Calculations on the band of the Al-O stretch of OH bonded to two Al and Hf (mixed with the skeletal bend at Al bonded to six O; the higher in wavenumber of 2 such; one mode per cell) at the reacting site after the step O-H* + O-HfCl3* → (O)2HfCl2* + HCl (earlier: HfCl4 binds at O-H and loses Cl as HCl) on OH-terminated α-Al₂O₃(0001) with 15.3 bridging OH nm⁻² (A_cell = 1.4 nm²) with r²SCAN+rVV10 (remark: such values missed their lab check in r2SCAN+rVV10; the product may have lower forms; less sure, as it couples to atoms that were held) yield a harmonic vibrational frequency of 693 cm⁻¹.
Calculations on the band of the symmetric B-H stretch of BH2 bonded to Si (one mode per cell) at the reacting site after the step BH3(g) → BH2* + H* (at an adatom and the nearest rest atom (bare Si and bare Si)) on clean Si(111)-2×2 with adatoms (A_cell = 1.5 nm²) with r²SCAN+rVV10 (remark: the product may have lower forms) yield a harmonic vibrational frequency of 2557 cm⁻¹, a 0→1 transition wavenumber (Morse oscillator estimate) of 2457 cm⁻¹ and a ν̃_harm with H replaced by ²H of 1851 cm⁻¹.
Calculations on the band of the O-H stretch of weakly hydrogen-bonded OH bonded to Si (the higher in wavenumber of 2 such; one mode per cell) at the reacting site before the step O-HfCl3* + NH3 → O-HfCl2(NH2)* + HCl (earlier: HfCl4 binds at O-H and loses Cl as HCl) on α-cristobalite SiO₂(101) slab bearing 4.9 single silanols (≡Si-OH) per square nanometer of surface (A_cell = 1.6 nm²) with PBEsol (remark: such values missed their lab check in r2SCAN+rVV10) yield a harmonic vibrational frequency of 3611 cm⁻¹.
Calculations on F at an interstitial site next to a substitutional P dopant in Ge-I (at the measured lattice, charge 0, C3v symmetry, local vibrational mode: the 2nd highest of 2, shared by the defect's F and P) with RPBE (remark: the cell may be too small) yield a harmonic vibrational frequency (64-site supercell, single k-point) of 309 cm⁻¹.
Calculations on Si on the N site next to Mg substituting for Si in beta-N₄Si₃ in No. 176 (charge +1, Cs symmetry, local vibrational mode: the only one, mostly of atoms other than the defect's Si, in a phonon gap) with RPBE at r²SCAN's lattice (remark: its lab check passed, but had no case like this) yield a harmonic frequency of 791 cm⁻¹.
With r²SCAN+rVV10, we obtain for the band of the O-H stretch of hydrogen-bonded OH bonded to two Hf (the lower in wavenumber of 2 such; one mode per cell) at the reacting site after the step O-H* + HfCl4 → O-HfCl3* + HCl on hydroxylated monoclinic HfO2(001), with 7.6 bridging OH per nm² (1.1 nm² cell) (remark: such values missed their lab check in r2SCAN+rVV10; the product may have lower forms) a harmonic vibrational frequency of 3050 cm⁻¹ and a ν̃_harm with H replaced by ²H of 2224 cm⁻¹.
Calculations on the band of the bend of OH bonded to two Ga (the highest in wavenumber of 6 such; 2 modes per cell) on hydroxylated (010) face of β-phase Ga₂O₃ with singly coordinated OH at 5.8 nm⁻² and bridging OH at 5.8 nm⁻² (A_cell = 1.4 nm²) with rev-vdW-DF2 (remark: such values missed their lab check in r2SCAN+rVV10) yield a mean harmonic wavenumber weighted by IR intensity of 1237 cm⁻¹.